bilayer of α-In2Se3-type Al2Te3 (fourfold side up) on α-In2Se3-type Al2Te3 (fourfold side down) in AbBcA AcBbA stacking, site letters run upward through the stack, cations lowercase and anions uppercase; LDA (remark: not checked against measurements); energy referenced to the AbBcA BaCcB stacking order: 87.13 meV per unit cell; perpendicular distance between facing atomic planes of neighbouring layers: 4.123 Å
a bilayer of α-In2Se3-type In2Te3 (fourfold side up) on α-In2Se3-type In2Te3 (fourfold side down) in AbBcA AcBbA stacking, sites lettered from the bottom, anions in capitals; rev-vdW-DF2 (remark: not checked against measurements; a layer's own planes slip at some shifts, so it may keep its form only by symmetry; a layer's own planes begin to slip between the stable stackings; sensitive to the choice of valence shells); energy referenced to the AbBcA BaCcB stacking order: 147.41 meV per unit cell